First-principles data

Calculations on Sc4Au5Al (P4/mmm) with DFT (r2SCAN) yield a plasma frequency of 4.98 eV, a rms Fermi velocity of 5.64 ×10⁵ m/s, a resistivity times mean free path of 11.8 ×10⁻¹⁶ Ω m², a lowest plasma frequency of 4.21 eV, a highest plasma frequency of 5.33 eV and a resistivity times mean free path along best axis of 10.6 ×10⁻¹⁶ Ω m². Calculations on Al11Mg (P6/mmm, No. 191) with DFT (r2SCAN) yield a plasma frequency of 9.70 eV, a rms Fermi velocity of 12.5 ×10⁵ m/s, a resistivity times mean free path of 6.88 ×10⁻¹⁶ Ω m², a lowest plasma frequency of 9.22 eV, a highest plasma frequency of 9.92 eV and a resistivity times mean free path along best axis of 6.80 ×10⁻¹⁶ Ω m². With DFT (r2SCAN), we obtain for Eu3LiO4 (Pnma, No. 62) a plasma frequency of 0.45 eV, a rms Fermi velocity of 0.28 ×10⁵ m/s, a resistivity times mean free path of 72.9 ×10⁻¹⁶ Ω m², a lowest plasma frequency of 0.33 eV, a highest plasma frequency of 0.60 eV and a resistivity times mean free path along best axis of 41.0 ×10⁻¹⁶ Ω m². Calculations on MgAu3Zn3 (R-3) with DFT (r2SCAN) yield a plasma frequency of 5.28 eV, a rms Fermi velocity of 8.26 ×10⁵ m/s, a resistivity times mean free path of 15.5 ×10⁻¹⁶ Ω m², a lowest plasma frequency of 5.04 eV, a highest plasma frequency of 5.39 eV and a resistivity times mean free path along best axis of 15.0 ×10⁻¹⁶ Ω m². With DFT (r2SCAN), we obtain for Ta2Rh9Cu (P4/mmm) a plasma frequency of 4.76 eV, a rms Fermi velocity of 3.77 ×10⁵ m/s, a resistivity times mean free path of 9.40 ×10⁻¹⁶ Ω m², a lowest plasma frequency of 3.90 eV, a highest plasma frequency of 5.13 eV and a resistivity times mean free path along best axis of 8.18 ×10⁻¹⁶ Ω m². With DFT (r2SCAN), we obtain for Ni2Sc3 (P-3m1, No. 164) a plasma frequency of 3.73 eV, a rms Fermi velocity of 4.42 ×10⁵ m/s, a resistivity times mean free path of 16.0 ×10⁻¹⁶ Ω m², a lowest plasma frequency of 3.59 eV, a highest plasma frequency of 3.99 eV and a resistivity times mean free path along best axis of 14.5 ×10⁻¹⁶ Ω m². With DFT (r2SCAN), we obtain for ZnRh3Ta2 (P-3m1, No. 164) a plasma frequency of 2.61 eV, a rms Fermi velocity of 2.59 ×10⁵ m/s, a resistivity times mean free path of 20.2 ×10⁻¹⁶ Ω m², a lowest plasma frequency of 2.59 eV, a highest plasma frequency of 2.62 eV and a resistivity times mean free path along best axis of 19.7 ×10⁻¹⁶ Ω m². Calculations on Rh5Zr4Y (P4/mmm, No. 123) with DFT (r2SCAN) yield a plasma frequency of 4.70 eV, a rms Fermi velocity of 4.57 ×10⁵ m/s, a resistivity times mean free path of 10.7 ×10⁻¹⁶ Ω m², a lowest plasma frequency of 2.77 eV, a highest plasma frequency of 5.41 eV and a resistivity times mean free path along best axis of 8.25 ×10⁻¹⁶ Ω m². With DFT (r2SCAN), we obtain for InMn2Ag2S6 (C2/m, No. 12) a plasma frequency of 1.77 eV, a rms Fermi velocity of 2.81 ×10⁵ m/s, a resistivity times mean free path of 48.1 ×10⁻¹⁶ Ω m², a lowest plasma frequency of 1.30 eV, a highest plasma frequency of 1.98 eV and a resistivity times mean free path along best axis of 39.7 ×10⁻¹⁶ Ω m². With DFT (r2SCAN), we obtain for GaMnIr2 (P4/mmm, No. 123) a plasma frequency of 2.92 eV, a rms Fermi velocity of 3.42 ×10⁵ m/s, a resistivity times mean free path of 21.8 ×10⁻¹⁶ Ω m², a lowest plasma frequency of 2.43 eV, a highest plasma frequency of 3.71 eV and a resistivity times mean free path along best axis of 13.3 ×10⁻¹⁶ Ω m². Calculations on CoTeSe (P213, No. 198) with DFT (r2SCAN) yield a plasma frequency of 1.85 eV, a rms Fermi velocity of 2.69 ×10⁵ m/s, a resistivity times mean free path of 43.3 ×10⁻¹⁶ Ω m² and a spin polarisation of current of 92 %. With DFT (r2SCAN), we obtain for Al4Ni15Mn (P4/mmm, No. 123) a plasma frequency of 3.61 eV, a rms Fermi velocity of 3.29 ×10⁵ m/s, a resistivity times mean free path of 13.9 ×10⁻¹⁶ Ω m², a lowest plasma frequency of 2.83 eV, a highest plasma frequency of 3.94 eV and a resistivity times mean free path along best axis of 11.7 ×10⁻¹⁶ Ω m². Calculations on Pd3Ge (Immm, No. 71) with DFT (r2SCAN) yield a plasma frequency of 6.07 eV, a rms Fermi velocity of 7.01 ×10⁵ m/s, a resistivity times mean free path of 9.68 ×10⁻¹⁶ Ω m², a lowest plasma frequency of 5.73 eV, a highest plasma frequency of 6.55 eV and a resistivity times mean free path along best axis of 8.23 ×10⁻¹⁶ Ω m². With DFT (r2SCAN), we obtain for Al2GaCu8 (C2/m, No. 12) a plasma frequency of 7.45 eV, a rms Fermi velocity of 9.93 ×10⁵ m/s, a resistivity times mean free path of 9.18 ×10⁻¹⁶ Ω m², a lowest plasma frequency of 7.14 eV, a highest plasma frequency of 7.87 eV and a resistivity times mean free path along best axis of 8.56 ×10⁻¹⁶ Ω m². With DFT (r2SCAN), we obtain for Ga4CuRh5 (P4/mmm, No. 123) a plasma frequency of 4.19 eV, a rms Fermi velocity of 5.49 ×10⁵ m/s, a resistivity times mean free path of 17.1 ×10⁻¹⁶ Ω m², a lowest plasma frequency of 3.48 eV, a highest plasma frequency of 4.50 eV and a resistivity times mean free path along best axis of 14.8 ×10⁻¹⁶ Ω m². With DFT (r2SCAN), we obtain for Co6FeTi5 (Immm, No. 71) a plasma frequency of 3.14 eV, a rms Fermi velocity of 3.17 ×10⁵ m/s, a resistivity times mean free path of 17.2 ×10⁻¹⁶ Ω m², a lowest plasma frequency of 2.90 eV, a highest plasma frequency of 3.40 eV and a resistivity times mean free path along best axis of 14.8 ×10⁻¹⁶ Ω m². Calculations on PdMn2Zr3 (P4/mmm, No. 123) with DFT (r2SCAN) yield a plasma frequency of 4.84 eV, a rms Fermi velocity of 4.79 ×10⁵ m/s, a resistivity times mean free path of 10.7 ×10⁻¹⁶ Ω m², a lowest plasma frequency of 4.57 eV, a highest plasma frequency of 4.97 eV and a resistivity times mean free path along best axis of 9.80 ×10⁻¹⁶ Ω m². Calculations on Ag3SrBa2 (P4/mmm, No. 123) with DFT (r2SCAN) yield a plasma frequency of 4.07 eV, a rms Fermi velocity of 4.75 ×10⁵ m/s, a resistivity times mean free path of 15.5 ×10⁻¹⁶ Ω m², a lowest plasma frequency of 3.94 eV, a highest plasma frequency of 4.14 eV and a resistivity times mean free path along best axis of 14.7 ×10⁻¹⁶ Ω m². Calculations on ScMgCa2Se4 (P2/m, No. 10) with DFT (r2SCAN) yield a plasma frequency of 2.91 eV, a rms Fermi velocity of 4.68 ×10⁵ m/s, a resistivity times mean free path of 28.2 ×10⁻¹⁶ Ω m², a lowest plasma frequency of 2.63 eV, a highest plasma frequency of 3.34 eV and a resistivity times mean free path along best axis of 22.8 ×10⁻¹⁶ Ω m². Calculations on InCaCs2Sb2 (Ibam, No. 72) with r²SCAN+rVV10 yield a plasma frequency of 1.85 eV, a rms Fermi velocity of 4.82 ×10⁵ m/s, a resistivity times mean free path of 70.1 ×10⁻¹⁶ Ω m², a lowest plasma frequency of 0.42 eV, a highest plasma frequency of 2.68 eV and a resistivity times mean free path along best axis of 34.6 ×10⁻¹⁶ Ω m². With DFT (r2SCAN), we obtain for Ta3GeB (Cmcm, No. 63) a plasma frequency of 2.93 eV, a rms Fermi velocity of 4.47 ×10⁵ m/s, a resistivity times mean free path of 27.0 ×10⁻¹⁶ Ω m², a lowest plasma frequency of 2.78 eV, a highest plasma frequency of 3.07 eV and a resistivity times mean free path along best axis of 24.9 ×10⁻¹⁶ Ω m². Calculations on AuCaSi (P-6m2, No. 187) with DFT (r2SCAN) yield a plasma frequency of 5.34 eV, a rms Fermi velocity of 7.87 ×10⁵ m/s, a resistivity times mean free path of 14.6 ×10⁻¹⁶ Ω m², a lowest plasma frequency of 4.54 eV, a highest plasma frequency of 5.69 eV and a resistivity times mean free path along best axis of 14.2 ×10⁻¹⁶ Ω m². Calculations on Sn3La5 (P63/mcm, No. 193) with DFT (r2SCAN) yield a plasma frequency of 1.62 eV, a rms Fermi velocity of 2.52 ×10⁵ m/s, a resistivity times mean free path of 51.0 ×10⁻¹⁶ Ω m², a lowest plasma frequency of 1.04 eV, a highest plasma frequency of 2.38 eV and a resistivity times mean free path along best axis of 24.3 ×10⁻¹⁶ Ω m². With r²SCAN+rVV10, we obtain for Sn4BiSb3 (Pm-3m) a plasma frequency of 8.58 eV, a rms Fermi velocity of 13.9 ×10⁵ m/s and a resistivity times mean free path of 9.89 ×10⁻¹⁶ Ω m². With DFT (r2SCAN), we obtain for AlAg2Sr6 (Fmmm, No. 69) a plasma frequency of 2.49 eV, a rms Fermi velocity of 3.71 ×10⁵ m/s, a resistivity times mean free path of 32.7 ×10⁻¹⁶ Ω m², a lowest plasma frequency of 1.90 eV, a highest plasma frequency of 3.35 eV and a resistivity times mean free path along best axis of 20.1 ×10⁻¹⁶ Ω m². With DFT (r2SCAN), we obtain for rutile TaO2 (P42/mnm) a plasma frequency of 5.03 eV, a rms Fermi velocity of 5.50 ×10⁵ m/s, a resistivity times mean free path of 12.2 ×10⁻¹⁶ Ω m², a lowest plasma frequency of 2.98 eV, a highest plasma frequency of 7.62 eV and a resistivity times mean free path along best axis of 6.34 ×10⁻¹⁶ Ω m². With DFT (r2SCAN), we obtain for ZrFeZn4 (F-43m) a plasma frequency of 1.59 eV, a rms Fermi velocity of 1.83 ×10⁵ m/s and a resistivity times mean free path of 39.7 ×10⁻¹⁶ Ω m². Calculations on InMnY2C (P4/mmm, No. 123) with DFT (r2SCAN) yield a plasma frequency of 3.21 eV, a rms Fermi velocity of 4.66 ×10⁵ m/s, a resistivity times mean free path of 23.6 ×10⁻¹⁶ Ω m², a lowest plasma frequency of 2.86 eV, a highest plasma frequency of 3.36 eV and a resistivity times mean free path along best axis of 22.4 ×10⁻¹⁶ Ω m². Calculations on V2Mo3Al (C2/m) with DFT (r2SCAN) yield a plasma frequency of 3.17 eV, a rms Fermi velocity of 2.81 ×10⁵ m/s, a resistivity times mean free path of 14.6 ×10⁻¹⁶ Ω m², a lowest plasma frequency of 2.65 eV, a highest plasma frequency of 3.40 eV and a resistivity times mean free path along best axis of 12.9 ×10⁻¹⁶ Ω m². Calculations on MoBe22 (Fd-3m) with DFT (r2SCAN) yield a plasma frequency of 3.85 eV, a rms Fermi velocity of 5.80 ×10⁵ m/s and a resistivity times mean free path of 19.8 ×10⁻¹⁶ Ω m². With DFT (r2SCAN), we obtain for V5In (Cmmm) a plasma frequency of 2.33 eV, a rms Fermi velocity of 2.31 ×10⁵ m/s, a resistivity times mean free path of 21.9 ×10⁻¹⁶ Ω m², a lowest plasma frequency of 1.88 eV, a highest plasma frequency of 2.92 eV and a resistivity times mean free path along best axis of 14.2 ×10⁻¹⁶ Ω m². Calculations on Rh5Sr2Ge4 (Fmmm, No. 69) with DFT (r2SCAN) yield a plasma frequency of 3.81 eV, a rms Fermi velocity of 4.67 ×10⁵ m/s, a resistivity times mean free path of 17.4 ×10⁻¹⁶ Ω m², a lowest plasma frequency of 2.39 eV, a highest plasma frequency of 5.60 eV and a resistivity times mean free path along best axis of 8.88 ×10⁻¹⁶ Ω m².